1. corundum-type Al$_2$O$_3$ (0001)/Rh (001) interface: r²SCAN+rVV10 interface distance d$_{int}$ 2.08 Å
2. cubic GaAs (110)/mullite-type Bi$_2$Al$_4$O$_9$ (100), lattice match 2: r²SCAN+rVV10 with HSE06 band edges valence band offset E$_v$(GaAs) − E$_v$(Bi$_2$Al$_4$O$_9$) 2.38 eV, conduction band offset E$_c$(GaAs) − E$_c$(Bi$_2$Al$_4$O$_9$) -0.177 eV
3. P63/mmc Mg(0001) on Pnnm Zr2Se(010): r²SCAN+rVV10 work of separation W$_{sep}$ 1.60 J/m², smallest cross-interface atomic separation 2.57 Å, Φ(Mg) − Φ(Zr$_2$Se) 0.161 eV
4. Fm-3m Pd(111) on Fm-3m K2PtCl6(110), fit 3: r²SCAN+rVV10 (remark: this method failed a lab check: work of separation) work of separation W$_{sep}$ 0.597 J/m²
5. Pnma LaInO3(110) on C2/c Ta2O5(100): r²SCAN+rVV10 with HSE06 band edges valence band offset E$_v$(LaInO$_3$) − E$_v$(Ta$_2$O$_5$) 0.0794 eV, conduction band offset E$_c$(LaInO$_3$) − E$_c$(Ta$_2$O$_5$) -0.257 eV
6. hexagonal CdSe (10$\bar{1}$0)/monoclinic V$_2$O$_5$ (001): r²SCAN+rVV10 with HSE06 band edges valence band offset E$_v$(CdSe) − E$_v$(V$_2$O$_5$) 2.22 eV, conduction band offset E$_c$(CdSe) − E$_c$(V$_2$O$_5$) 0.844 eV
7. Fm-3m Ag(100) on P21/c Ca3WO6(001): r²SCAN+rVV10 smallest cross-interface atomic separation 2.31 Å, interfacial dipole shift 1.56 eV
8. TaN (10$\bar{1}$0) (P$\bar{6}$2m) with a CrB-type NiB (110) overlayer, lattice match 4: r²SCAN+rVV10 smallest cross-interface atomic separation 2.08 Å
9. monoclinic TaON (100) with a Ruddlesden-Popper Ca$_3$Ti$_2$O$_7$ (110) overlayer: r²SCAN+rVV10 work of separation W$_{sep}$ 1.61 J/m², smallest cross-interface atomic separation 1.96 Å, interfacial dipole shift -1.87 eV
10. tetragonal CuInS$_2$ (103) with an antifluorite K$_2$Te (111) overlayer, lattice match 2: r²SCAN+rVV10 work of separation W$_{sep}$ 0.552 J/m², smallest cross-interface atomic separation 2.78 Å, interfacial dipole shift -2.22 eV
11. A15 Nb$_3$Te (110) with a bcc Na (110) overlayer: r²SCAN+rVV10 work of separation W$_{sep}$ 1.17 J/m², smallest cross-interface atomic separation 3.02 Å, Φ(Na) − Φ(Nb$_3$Te) -0.753 eV
12. P-4m2 InGaSb2(100) [zincblende (110)] on P-43m Cu3TaS4(110): r²SCAN+rVV10 work of separation W$_{sep}$ 0.653 J/m², smallest cross-interface atomic separation 2.47 Å, interfacial dipole shift 0.104 eV
13. trigonal Pr$_2$O$_2$Se (0001) with a hexagonal Re (0001) overlayer: r²SCAN+rVV10 smallest cross-interface atomic separation 2.20 Å, interfacial dipole shift 2.21 eV
14. rhombohedral AlF$_3$ (01$\bar{1}$2) with a tetragonal TaMoN (001) overlayer: r²SCAN+rVV10 smallest cross-interface atomic separation 2.11 Å, interfacial dipole shift -3.75 eV
15. Ca on BP(110): r²SCAN with HSE06 band edges (remark: this method failed a lab check: a barrier's change between two contacts on one III–V crystal; this method failed a lab check: a barrier's change between two nitrides or other such compounds on Si or Ge) electron Schottky barrier 1.29 eV, hole Schottky barrier 0.653 eV
16. single-layer α-In$_2$Se$_3$ (tetrahedral In down) supported on Fe (100): r²SCAN+rVV10 (remark: the sheet didn't stay whole) unrelaxed W$_{sep}$ 4.15 J/m², vertical distance between the monolayer and the surface 1.52 Å, WF of the contact 3.83 eV, vacuum-level shift ΔE$_{vac}$ upon sheet adsorption 1.66 eV
17. Al0.5625Ga0.4375As/In0.4375Al0.5625P on GaAs(001): HSE06 with spin–orbit coupling conduction band offset E$_c$(In$_{0.4375}$Al$_{0.5625}$P) − E$_c$(Al$_{0.5625}$Ga$_{0.4375}$As) -0.278 eV, valence band offset E$_v$(Al$_{0.5625}$Ga$_{0.4375}$As) − E$_v$(In$_{0.4375}$Al$_{0.5625}$P) 0.498 eV, calculated band gap of Al$_{0.5625}$Ga$_{0.4375}$As 1.96 eV, calculated band gap of In$_{0.4375}$Al$_{0.5625}$P 2.18 eV
18. rhombohedral NaRhO$_2$ (0001)/tetragonal AlInP$_2$ (112) [zincblende (110)]: r²SCAN+rVV10 with HSE06 band edges valence band offset E$_v$(NaRhO$_2$) − E$_v$(AlInP$_2$) 0.474 eV, conduction band offset E$_c$(NaRhO$_2$) − E$_c$(AlInP$_2$) 1.53 eV
19. orthorhombic Cu$_2$CdGeS$_4$ (110) with a WC-type MoP (10$\bar{1}$0) overlayer: r²SCAN+rVV10 smallest cross-interface atomic separation 2.24 Å, interfacial dipole shift 0.804 eV
20. GaAlN$_2$ (space group P3m1): HSE calculated energy gap 4.25 eV
21. hexagonal SrAgP (0001) with a C15 YRh$_2$ (111) overlayer, lattice match 2: r²SCAN+rVV10 (remark: this method failed a lab check: work of separation) work of separation W$_{sep}$ 2.49 J/m²
22. interface of AlPSb (Sb content 18.75%) with AlP on a (001) AlP$_{0.8125}$Sb$_{0.1875}$ substrate: HSE06 with spin–orbit coupling conduction band offset E$_c$(AlP) − E$_c$(AlP$_{0.8125}$Sb$_{0.1875}$) -0.131 eV, valence band offset E$_v$(AlP$_{0.8125}$Sb$_{0.1875}$) − E$_v$(AlP) 0.538 eV, calculated band gap of AlP$_{0.8125}$Sb$_{0.1875}$ 1.59 eV, calculated band gap of AlP 1.99 eV
23. hexagonal MoSe$_2$ (0001) with a monoclinic AlGa$_3$N$_4$ (010) [wurtzite (11-20)] overlayer: r²SCAN+rVV10 work of separation W$_{sep}$ 0.382 J/m², smallest cross-interface atomic separation 3.00 Å, interfacial dipole shift 0.346 eV
24. TiGe2 on Si(111): r²SCAN interfacial energy γ 0.942 J/m²
25. SiO$_2$/HfO$_2$ (amorphous, oxide dipole layer with La/Ge = 75/25): r²SCAN (remark: a learned potential made the glass) V$_{th}$ shift -0.543 V, extra thickness 2.84 Å, excess energy per cation over the crystalline oxide -0.444 eV
26. orthorhombic PtO$_2$ (110) with a fcc Au (100) overlayer: r²SCAN+rVV10 (remark: this method failed a lab check: work of separation) work of separation W$_{sep}$ 1.79 J/m²
27. hexagonal BaAgSb (10$\bar{1}$2)/orthorhombic Ca$_2$SiO$_4$ (110): r²SCAN+rVV10 with HSE06 band edges valence band offset E$_v$(BaAgSb) − E$_v$(Ca$_2$SiO$_4$) 3.12 eV, conduction band offset E$_c$(BaAgSb) − E$_c$(Ca$_2$SiO$_4$) -2.46 eV
28. Pm-3m TiIr3(110) on C2/m SrBi2O4(100): r²SCAN+rVV10 with HSE06 band edges (remark: this method failed a lab check: a barrier's change between two metals on one substrate) electron Schottky barrier 0.668 eV, hole Schottky barrier 2.87 eV
29. cubic SnTe (100) with a tetragonal MgH$_2$ (100) overlayer: r²SCAN+rVV10 work of separation W$_{sep}$ 0.451 J/m², smallest cross-interface atomic separation 2.14 Å, interfacial dipole shift -0.0589 eV
30. stannite Ag$_2$ZnSnS$_4$ (001)/rhombohedral YI$_3$ (0001): r²SCAN+rVV10 with HSE06 band edges valence band offset E$_v$(Ag$_2$ZnSnS$_4$) − E$_v$(YI$_3$) 1.75 eV, conduction band offset E$_c$(Ag$_2$ZnSnS$_4$) − E$_c$(YI$_3$) -0.307 eV
31. trigonal GaPO$_4$ (10$\bar{1}$0) with an orthorhombic Ni$_2$Ge (001) overlayer: r²SCAN+rVV10 (remark: this method failed a lab check: work of separation) work of separation W$_{sep}$ 1.07 J/m²
32. tetragonal TeO$_2$ (101) with a tetragonal PdHg (101) overlayer: r²SCAN+rVV10 smallest cross-interface atomic separation 2.38 Å, interfacial dipole shift 0.345 eV